DFT-PBEsol run on clean β-Ga2O3(010) surface, band of the C-H stretch of CH3 bonded to Si (mixed with the antisymmetric C-H stretch of CH3 bonded to N; one mode per cell) at the reacting site after the step SiMe3(NMe2) → SiMe3* + NMe2*, 1.4 nm² cell (remark: not checked against measurements; the product may have lower forms) finished: infrared intensity I⊥ (per cell, field perpendicular to the surface plane) = 1.1 km/mol
DFT-r2SCAN run on a-In-Zn-O (cation ratio In:Zn = 2:1), O atom (bonded to 3 In and 1 Zn at 1.98 to 2.59 Å), defect-free, quenched sample 4 (remark: such values missed their lab check; a learned potential made the glass) finished: NQCC C_Q for ¹⁷O = -2.21 MHz, quadrupolar asymmetry = 0.25
dielectric-dependent r2SCAN hybrid on r2SCAN geometries run on GaAs (gallium monoarsenide) (F-43m), Ge substituting for Ga at the Ga core of a 90° Shockley partial, Burgers vector 1/6⟨112⟩, line along ⟨110⟩, glide plane (111), core structure: glide set, with the double-period reconstruction, one defect per 16.0 Å of line (remark: the same calculation in r2SCAN missed its lab check in Si; includes the potential of a charged line, which depends on the cell) finished: dislocation binding energy of the defect with charge +1, positive if attractive = 0.86 eV
transition-state theory on r2SCAN+rVV10 run on Zn2SiO4 in the amorphous state, reaction Si-O + H2 → Si-H + H-O of one molecule with one Si-O bond, at one 1.68 Å bond picked as typical, with the attacked Si bonded to 4 O, and the leaving O to 1 Si and 3 Zn at angles of 87°, 108° and 108° to the bond (remark: not checked against measurements; a learned potential made the glass; other bonds change too; may be several orders of magnitude too high; the search is unsure in glasses with a metal; reducing the cations instead may be far more favourable; the highest of 2 saddles; no tunnelling or back reaction) finished: log10(k/s⁻¹) at 25 °C, with the molecule already next to the bond = -28.1, log10 of the reaction rate per bond in s⁻¹ at 25 °C, in equilibrium with the gas at 1 bar = -36.3
PBE0-D3(BJ)//ωB97X-D3(BJ) run on homogeneous gas reaction VCl4 + CH3 → VCl3 + CH3Cl (abstraction route) (remark: the same calculation in ωB97M-V missed its lab check on transition metals' reaction enthalpies) finished: enthalpy change from reactants to products at 298 K = -62.7 kJ/mol
DFT-HSE06 run on monoclinic hafnium(IV) oxide (P21/c), complex formed by O-site S and the H interstitial (S_{O}–H_{i}), in its lowest form at each charge (remark: not checked against measurements) finished: ΔE^f (q = +3, EF = Ev, hydrostatic, ΔV/V0 = -1.5%) = 168 meV, ΔE^f (q = +3, EF = Ev, hydrostatic, ΔV/V0 = +1.5%) = -214 meV, formation enthalpy change of the defect in charge state +3 with -2% equibiaxial strain in the (001) plane, Fermi energy at the valence-band edge = 310 meV, formation enthalpy change of the defect in charge state +3 with +2% equibiaxial strain in the (001) plane, Fermi energy at the valence-band edge = -455 meV, formation energy change ΔE_form at the VBM for defect charge +3 (uniaxial stress ∥ [100], -1% strain) = -3 meV, formation energy change ΔE_form at the VBM for defect charge +3 (uniaxial stress ∥ [100], +1% strain) = -10 meV
DFT-PBEsol run on a single W adatom on Au(111) under 3% of biaxial tension (remark: the same calculation in r2SCAN+rVV10 missed its lab check on metal adatoms; the adatom is metastable, as it's lower once it enters or rearranges the surface) finished: adatom adsorption energy E_ads (gas-phase atom as zero, negative if bound) = -4.117 eV
LAK on r2SCAN geometries run on amorphous oxide with a metal composition of In:Ga:Zn = 5:1:6, O atom (bonded to 2 In and 2 Zn; to 2 In and 1 Zn without the defect; 2.60 Å from the defect) at interstitial H (charge +1; as a hydroxyl; nearest metals Zn at 2.2 Å, In at 2.5 Å, Zn at 2.5 Å, In at 2.5 Å and In at 2.6 Å) (remark: such values missed their lab check; a learned potential made the glass) finished: NQCC C_Q for ¹⁷O = -2.18 MHz
PBEsol ΔSCF on HSE06 geometries run on amorphous HfO2 film on amorphous InGaZnO4, added F atom (bonded to 1 In at 2.11 Å, 1 Zn at 2.13 Å and 1 Hf at 2.72 Å; 0.9 Å into the amorphous InGaZnO4 from the interface) at an O vacancy with added F (charge +1; 0.9 Å into the amorphous InGaZnO4 from the interface) in a stack (remark: atoms' shifts narrowly missed their lab check; one small model of the interface; includes a wider rearrangement of the stack) finished: F 1s core-level binding energy referenced to the a-InGaZnO4 VBM (calibrated against one experimental line) = 682.46 eV
ωB97M-V//r2SCAN+rVV10 run on periodic bulk crystal of LaCl3 (P63/m), etch reaction LaCl3(s) + 2 SMe2(g) → LaCl3(SMe2)2(g) (remark: only r2SCAN+rVV10 has a lab check's verdict) finished: total reaction energy per atom removed = 1.77 eV
rev-vdW-DF2 run on CHCCH(ads) on Rh(100) finished: Bader net charge Q_ads = -0.39 e, adsorption-induced work function change at a coverage of one adsorbate per 1.16 nm² = -0.39 eV, highest harmonic wavenumber of the adsorbate = 3117 cm⁻¹
r2SCAN ΔSCF on r2SCAN+rVV10 geometries run on Pt(111)-(2×2)-O (θ = 1/4, fcc sites), C atom (in C9H15Pt; bonded to H, 2 C and Pt, and to Pt of the surface) of the adsorbed product of the step Pt(MeCp)Me3 → C9H15Pt* + H* (Pt(MeCp)Me3 dissociates at a C-H bond of the ring's methyl), coverage 0.94 per nm² (remark: not checked against measurements; the program warned about the relaxation's electronic state; the product may have lower forms) finished: core-level C 1s binding-energy shift (relative to C bonded to H, 2 C and Pt in gaseous Pt(MeCp)Me3, C-C 1.43 Å, C-Pt 2.33 Å, after adding the adsorbate-free surface's work function) = 0.00 eV, initial-state part of the C 1s shift (relative to C bonded to H, 2 C and Pt in gaseous Pt(MeCp)Me3, C-C 1.43 Å, C-Pt 2.33 Å, after adding the adsorbate-free surface's work function) = 2.15 eV, final-state (screening) part of the C 1s shift (relative to C bonded to H, 2 C and Pt in gaseous Pt(MeCp)Me3, C-C 1.43 Å, C-Pt 2.33 Å, after adding the adsorbate-free surface's work function) = -2.15 eV
rev-vdW-DF2 run on bare α-quartz SiO2(0001) reconstructed with surface Si-O-Si bridges, band of the rock of CH3 bonded to Si (the highest in wavenumber of 3 such; 3 modes per cell) at the reacting site after the step SiMe3(NMe2) → SiMe3* + NMe2*, 1.4 nm² cell (remark: not checked against measurements; the product may have lower forms) finished: infrared intensity I⊥ (per cell, field perpendicular to the surface plane) = 69 km/mol
optB88-vdW on rev-vdW-DF2 geometries run on clean RuAl(110) surface, ordered monolayer of the phosphonic acid C2H7O3P (R-PO(OH)2 → RPO3H* + ½ H2, R = ethyl), 3.19 molecules per nm², 2 per cell (remark: not checked against measurements; r2SCAN+rVV10's magnetism here may be an artefact) finished: grafting energy per molecule from the vapour onto the ungrafted surface (favourable when negative) = -2.27 eV
DD-PBE0 on HSE06 geometries run on 4H-carborundum (P63mc), Au interstitial (Au_{i}), 4H polytype, charge +2, spin 1/2, about Cs symmetry, nucleus: Si with 4 C at 1.83 to 1.90 Å, 1.83 Å from the atom with the most spin finished: integrated spin magnetization in the atom's Voronoi volume = 0.011 electrons
r2SCAN on HSE06 geometries run on Si2N2O (Cmc21), B on Si's site next to P on Si's site, charge -1, spin 1/2, about C1 symmetry, nucleus: Si with 1 O at 1.63 Å and 3 N at 1.71 to 1.74 Å, 3.16 Å from the atom with the most spin (remark: this charge is never the stable one; the isotropic part lacks core polarization) finished: ²⁹Si Fermi contact term = -64.2 MHz, ²⁹Si dipolar hyperfine coupling T (A∥ = a_iso + 2T) = -3.65 MHz